Simulation summary

RbWSbO6 (Ima2) / DFT-HSE06 / calculated minimum direct band gap: 4.64 eV / calculated E_gap with SO coupling: 4.40 eV / calculated minimum direct band gap with spin-orbit coupling: 4.52 eV
CsRb2Mg2Cl7 (I4/mmm) / DFT-HSE06 / calculated minimum direct band gap: 6.32 eV / calculated E_gap with SO coupling: 6.07 eV
BeCoI4 (I-4) / DFT-HSE06 / calculated minimum direct band gap: 3.12 eV / calculated E_gap with SO coupling: 2.82 eV
Y2BeO4 (Pnma) / DFT-HSE06 / calculated minimum direct band gap: 5.76 eV / calculated E_gap with SO coupling: 5.76 eV
YScW2N6 (C2/c) / DFT-r2SCAN / calculated minimum direct band gap: 2.35 eV / calculated E_gap with SO coupling: 2.26 eV
Cr2Ti3V(PO4)6 (P1) / r2SCAN+U / calculated minimum direct band gap: 0.80 eV
GdCrRuO6 (Cc) / DFT-HSE06 / calculated minimum direct band gap: 2.22 eV
CsRu(AsO4)2 (P-3) / DFT-HSE06 / calculated minimum direct band gap: 2.36 eV
BiTa3(PO4)6 (R3) / DFT-HSE06 / calculated minimum direct band gap: 4.56 eV / calculated E_gap with SO coupling: 4.45 eV / calculated minimum direct band gap with spin-orbit coupling: 4.45 eV
perovskite thallium manganese fluoride / r2SCAN+U / calculated minimum direct band gap: 3.48 eV / calculated E_gap with SO coupling: 3.20 eV
SrMgCr2O8 (P-3m1) / DFT-r2SCAN / calculated minimum direct band gap: 2.89 eV
EuBi2S4 (Pnma) / DFT-HSE06 / calculated minimum direct band gap: 1.26 eV
InSeS (P21/c) / DFT-HSE06 / calculated minimum direct band gap: 2.41 eV / calculated E_gap with SO coupling: 2.09 eV
Na2LiSnBr6 (R3) / DFT-HSE06 / calculated minimum direct band gap: 0.88 eV / calculated E_gap with SO coupling: 0.78 eV
C14H12Ag2N8S2 (Aea2) / r2SCAN+rVV10 / calculated minimum direct band gap: 1.65 eV
TlCrHfSe4 (P2/m) / DFT-HSE06 / calculated minimum direct band gap: 1.19 eV / calculated E_gap with SO coupling: 1.05 eV